CsRh2F7 (C2/c)
functional: r2SCAN
minimum Rh–F interatomic distance: 1.90 Å
minimum Cs–F interatomic distance: 2.85 Å

tetragonal Ti2Fe2Rh2InGa (P-4m2)
functional: r2SCAN
minimum Rh–Ga interatomic distance: 2.60 Å
minimum Ti–Rh interatomic distance: 2.60 Å
minimum Ti–Fe interatomic distance: 2.62 Å
minimum Fe–In interatomic distance: 2.70 Å

monoclinic Bi2InO4F (C2/m)
functional: r2SCAN
minimum In–O interatomic distance: 2.20 Å
minimum Bi–O interatomic distance: 2.25 Å
minimum Bi–F interatomic distance: 2.60 Å

K5TlBr6 (C2/m)
functional: r²SCAN+rVV10
minimum K–Br interatomic distance: 3.25 Å
minimum Tl–Br interatomic distance: 3.31 Å

tetragonal YSbTe (P4/nmm)
functional: r²SCAN+rVV10
distance between nearest antimony atoms: 3.00 Å
minimum Y–Te interatomic distance: 3.14 Å

orthorhombic intermetallic Pd3Au2Bi (Cmmm)
functional: r2SCAN
minimum Pd–Au interatomic distance: 2.82 Å
minimum Pd–Bi interatomic distance: 2.89 Å

monoclinic Sr8Au2N (strontium gold nitride) (C2/m)
functional: r²SCAN+rVV10
minimum Sr–N interatomic distance: 2.56 Å
distance between nearest gold atoms: 3.03 Å
minimum Sr–Au interatomic distance: 3.06 Å

monoclinic KAl2VO6 (potassium aluminum vanadium oxide) (C2/c)
functional: r2SCAN
minimum V–O interatomic distance: 1.70 Å
minimum Al–O interatomic distance: 1.79 Å
minimum K–O interatomic distance: 2.69 Å